Calculated properties

Calculations on Ta4AlTe4Se4 (F-43m) with r²SCAN (remark: doubtful) yield a N(E) within ~0.4 eV of E_F of 0.404 states/eV per atom.
With PET-MAD-S 1.6+D3(BJ) (machine-learned potential), we obtain for cubic hafnium oxysulfide (#198) (+0.75% isotropic strain within the (001) plane) an E_strained − E_unstrained of 1.323 meV per atom and a mean biaxial stress (tension positive) of 1.877 GPa.